Computed values

Sc₄Pt₂CuZn (R-3m); r²SCAN; density of states at the Fermi level 0.55 per eV per atom
ScSn (Pnma); r²SCAN; density of states at the Fermi level 0.50 per eV per atom
Ta₅Zn (Cmmm); r²SCAN; density of states at the Fermi level 0.97 per eV per atom
ScMgAl2 (Cmcm); r²SCAN; density of states at the Fermi level 0.32 per eV per atom
W₄Al₁₁ (P-1); r²SCAN; density of states at the Fermi level 0.31 per eV per atom
Pd₃RhSe₈ (R-3m); r2SCAN+rVV10; density of states at the Fermi level 0.30 per eV per atom
Ti₅VCo₆ (Immm); r²SCAN; density of states at the Fermi level 0.50 per eV per atom
Ca3Ni6PtC2 (R-3m); r²SCAN; density of states at the Fermi level 0.28 per eV per atom
Sr₂FeAlO₆ (P4/mmm); r2SCAN+U; density of states at the Fermi level 0.27 per eV per atom
Ti₆NiRh₅ (Immm); r²SCAN; density of states at the Fermi level 1.07 per eV per atom
LaNbSn (P4/nmm); r²SCAN; density of states at the Fermi level 0.44 per eV per atom
Ba₂Au₇Zn₁₂ (P-6); r²SCAN; density of states at the Fermi level 0.27 per eV per atom